| Crystal | Case | Theory | Remark | Result |
|---|---|---|---|---|
| scission of surface-bound SiH(CH3)3 into surface-bound SiH(CH3)2 and CH3 on Ru(0001) predosed with F to 11.8 atoms/nm² | supercell area of 1.02 nm² | RPBE//rev-vdW-DF2 | only an estimate, as no saddle converged | TS energy vs. gas-phase reactant 3.03 eV |
| reaction Rh(MeCp)(chd)* → Rh(MeCp)* + chd* on Rh(211) precovered with 7.9 NH per nm² | 1.78 nm² cell, chd: 1,3-cyclohexadiene | RPBE//rev-vdW-DF2 | DFT didn't follow the whole path | TS energy vs. gas-phase reactant 2.77 eV |
| O2_ads → 2 O_ads on Ir(111) (preadsorbed Cp, 1.9 nm⁻²) | supercell area of 1.61 nm² | RPBE//rev-vdW-DF2 | the layer has a lower arrangement that the search missed; any barrier to entering the layer is left out | TS energy vs. gas-phase reactant -0.86 eV |
| HCHO(a) → CH2(a) + O(a) on the Mo(110) surface with a preadsorbed iodine density of 6.2 atoms/nm² | supercell area of 1.12 nm² | rev-vdW-DF2 | this method missed its lab check on clean surfaces' barriers; any barrier to entering the layer is left out | TS energy vs. gas-phase reactant -1.04 eV |
| SiH3N(CH3)2(ads) → SiH2N(CH3)2(ads) + H(ads) on Si-terminated CoSi2(111), PF3-precovered at 1.8 nm⁻² | supercell area of 1.12 nm² | rev-vdW-DF2 | this method missed its lab check on clean surfaces' barriers; any barrier to entering the layer is left out | TS energy vs. gas-phase reactant -0.42 eV |
| the reaction SiH3CH3* → CH3* + SiH3* on Si-terminated TaSi2(10-12) precovered with 7.9 CH3O per nm² | 1.53 nm² cell | RPBE//rev-vdW-DF2 | the layer has a lower arrangement that the search missed; the barrier may be too high, as the path starts above the reactants' lowest state; the surface itself rearranges; counts from the reactant's rearranged layer; the top may be too high, as its layer is in a higher form than the reactant's; the search may have missed a lower arrangement of the layer; may include a further rebuilding of the surface | TS energy vs. gas-phase reactant 5.21 eV |
| reaction SiHCl3* → SiHCl2* + Cl* on Si-terminated C54-TiSi2(111) precovered with 10.3 Cl per nm² | supercell area of 1.36 nm² | r2SCAN+rVV10//rev-vdW-DF2 | the same calculation in rev-vdW-DF2 missed its lab check on clean surfaces' barriers; the layer has a lower arrangement that the search missed; the surface itself rearranges; counts from the reactant's rearranged layer; the top may be too high, as its layer is in a higher form than the reactant's; may include a further rebuilding of the surface | TS energy vs. gas-phase reactant 2.14 eV |
| SiCl3OCH3* scission to SiCl2OCH3* + Cl* on Si-terminated ZrSi2 (021) (axis convention c < a < b) | - | r2SCAN+rVV10//rev-vdW-DF2 | the same calculation in rev-vdW-DF2 missed its lab check; the saddle is mainly another motion than the bond's breaking | TS energy vs. gas-phase reactant -0.22 eV |
| reaction Co(CH2CHCH2)(CO)3* → Co(CO)3* + CH2CHCH2* on Co/Si-terminated CoSi(100) precovered with 5.1 I per nm² | supercell area of 1.56 nm² | rev-vdW-DF2 | this method missed its lab check on clean surfaces' barriers; any barrier to entering the layer is left out | TS energy vs. gas-phase reactant 0.30 eV |
| elementary step MoF6* → MoF5* + F* on the Si termination of Mo3Si(110) at 5.2 nm⁻² I precoverage | supercell area of 1.35 nm² | rev-vdW-DF2 | this method missed its lab check on clean surfaces' barriers; any barrier to entering the layer is left out | TS energy vs. gas-phase reactant -1.21 eV |
| elementary step WO2Cl2* → WO2Cl* + Cl* on the Si termination of tetragonal WSi2(112) at 12.9 nm⁻² O precoverage | supercell area of 1.24 nm² | r2SCAN+rVV10//rev-vdW-DF2 | the same calculation in rev-vdW-DF2 missed its lab check on clean surfaces' barriers; the surface itself rearranges; may include a further rebuilding of the surface; any barrier to entering the layer is left out | TS energy vs. gas-phase reactant -0.21 eV |
| Ru(CO)5(a) → Ru(CO)4(a) + CO(a) on Al-terminated RuAl(100) with 5.0 adsorbed C2H5 per nm² | supercell area of 1.61 nm² | RPBE//rev-vdW-DF2 | - | TS energy vs. gas-phase reactant 3.61 eV; TS energy shift, covered minus clean surface, gas-referenced 4.26 eV |